crystal & symmetry & case & theory & energy relative to the Cm order with 42% unlike pairs [meV/atom] \\
\hline
Mo1 S1 Se3 Te2 W2 & P1 & P1 order with 46% unlike pairs & HSE06+D3 & 4.586 \\
Si3GeC4 & Cm & Cm order with 38% unlike pairs & DFT (PBEsol) & -2.460 \\
Be2 Cd2 S1 Se4 Zn1 & Cm & P1 order with 50% unlike pairs & DFT (PBEsol) & 4.764 \\
Al1 As5 B2 Ga2 & Cm & - & MACE-MPA-0 (machine-learned potential) & -2.796 \\